DFT results

crystal  space group  functional  spin moment at the Fe site [Bohr magnetons]
lutetium iron oxide LuFe2O4  R-3m  r²SCANh  3.65